Simulation summary

At the HSE06 level, NbVB (I4/mmm) shows an electronic DOS in a window of about ±0.2 eV centered on the Fermi energy of 0.358 states/eV per atom.

According to SOGGA, the (100) surface of Zr2Ni2Sn (P42/mnm) (3.5 Å film) has an electronic DOS in a window of about ±0.2 eV centered on the Fermi energy of 1.218 states/eV per atom.

At the r2SCAN level, the Al3 Co1(0001) surface (P63/mmc) (3.7 Å film) shows an electronic DOS in a window of about ±0.2 eV centered on the Fermi energy of 0.685 states/eV per atom, a spin polarization near the Fermi level of 72.67 % and a maximum atom-resolved spin moment of 0.603 μB.

At the HSE06 level, the Ni5 Pd4(100) surface (I4/mmm) (7.8 Å film) shows an electronic DOS in a window of about ±0.2 eV centered on the Fermi energy of 0.196 states/eV per atom, a spin polarization near the Fermi level of -4.04 % and a maximum atom-resolved spin moment of 1.271 μB.

At the r2SCAN+SOC level, Mo6 Ta2 W1 (C2/m) shows an electronic DOS in a window of about ±0.2 eV centered on the Fermi energy of 0.460 states/eV per atom.

According to r2SCAN+rVV10, Ca1 Zn1 (Pm-3m) has an electronic DOS in a window of about ±0.2 eV centered on the Fermi energy of 0.613 states/eV per atom and a Fermi velocity averaged over the Fermi surface of 7.018 10⁵ m/s.

At the r2SCAN level, the Ge1 N1 Sr2 Zn1(010) surface (P21/m) (5.6 Å film) shows an electronic DOS in a window of about ±0.2 eV centered on the Fermi energy of 0.277 states/eV per atom.

At the PBEsol level, the Ag1 La1 Ni1 Si2(100) surface (P4/nmm) (8.3 Å film) shows an electronic DOS in a window of about ±0.2 eV centered on the Fermi energy of 0.631 states/eV per atom.

At the HSE06 level, a thin film exposing the (110) face of Ni1 Sc1 (about 9 Å thick, with Pd for the outermost Ni) shows an electronic DOS in a window of about ±0.2 eV centered on the Fermi energy of 0.486 states/eV per atom.

According to PBEsol, the Ge2 S1 Te2(100) surface (Cmc21) (3.8 Å film) has an electronic DOS in a window of about ±0.2 eV centered on the Fermi energy of 0.429 states/eV per atom.

At the vdW-DF3-opt2 level, the Ag4 Cu1 S2(0001) surface (R-3m) (7.1 Å film) shows an electronic DOS in a window of about ±0.2 eV centered on the Fermi energy of 0.452 states/eV per atom.

At the PBEsol level, CsK2OsO4 (I-4m2) shows an electronic DOS in a window of about ±0.2 eV centered on the Fermi energy of 0.673 states/eV per atom, a spin polarization near the Fermi level of 99.21 %, a VRH shear modulus G of 16.49 GPa, an E_VRH of 42.84 GPa, a c11 of 74.93 GPa and a c12 of 38.30 GPa.

According to HSE06, the (001) surface of In (P4132) (8.1 Å film) (remark: doubtful) has an electronic DOS in a window of about ±0.2 eV centered on the Fermi energy of 0.370 states/eV per atom.

According to r2SCAN, the Nb1 Rh3 Ti2(110) surface (P4/mmm) (8.2 Å film) has an electronic DOS in a window of about ±0.2 eV centered on the Fermi energy of 0.799 states/eV per atom.

At the PBEsol level, the Pd2 Y3 Zn1(10-10) surface (P-3m1) (4.3 Å film) shows an electronic DOS in a window of about ±0.2 eV centered on the Fermi energy of 0.860 states/eV per atom.

According to rMS-RPBEl, the Ag4 Sb1 Se4(110) surface (C2/m) (14.7 Å film) has an electronic DOS in a window of about ±0.2 eV centered on the Fermi energy of 0.329 states/eV per atom.

According to AM05, the Co1 Ru1 Sc2(110) surface (Fm-3m) (8.8 Å film) has an electronic DOS in a window of about ±0.2 eV centered on the Fermi energy of 1.126 states/eV per atom.

According to r2SCAN+D4, the Bi2 Hg1(10-11) surface (P-3m1) (9.4 Å film) has an electronic DOS in a window of about ±0.2 eV centered on the Fermi energy of 0.204 states/eV per atom.

At the r2SCAN level, the Au1 Cu3 In1(100) surface (Imma) (8.2 Å film) shows an electronic DOS in a window of about ±0.2 eV centered on the Fermi energy of 0.311 states/eV per atom.

At the HSE06 level, the (101) surface of Rh4Pt (I4/m) (9.7 Å film) shows an electronic DOS in a window of about ±0.2 eV centered on the Fermi energy of 0.919 states/eV per atom.

At the PBEsol level, the Au3 In2 Pd1(100) surface (C2/m) (12.0 Å film) shows an electronic DOS in a window of about ±0.2 eV centered on the Fermi energy of 0.328 states/eV per atom.

At the r2SCAN level, the Pd2 Pt1 Zn3 Zr3(10-10) surface (P-62m) (6.2 Å film) shows an electronic DOS in a window of about ±0.2 eV centered on the Fermi energy of 0.956 states/eV per atom.

At the r2SCAN level, the (001) surface of YIr4Ga6 (I-42m) (13.8 Å film) shows an electronic DOS in a window of about ±0.2 eV centered on the Fermi energy of 0.533 states/eV per atom.

According to r2SCAN, the Al1 Ba1 Zn2(11-20) surface (R-3m) (6.6 Å film) has an electronic DOS in a window of about ±0.2 eV centered on the Fermi energy of 0.492 states/eV per atom.